Computed values

r2SCAN+rVV10 run on bare Ru(0001) surface, reaction CCTBA → C12H9Co2O6* + H* (by C-H scission; CCTBA = dicobalt hexacarbonyl tert-butylacetylene) at a full inhibitor layer of butanethiol (bound by BuSH → C4H9S* + ½ H2; 5.7 per nm²), less one molecule per cell,, 1.57 nm² cell finished: Bader charge of the reacting Ru atom at the transition state = 0.07 e, Bader charge of the reacting C atom at the transition state = -0.16 e, Bader charge of the reacting H atom at the transition state = -0.05 e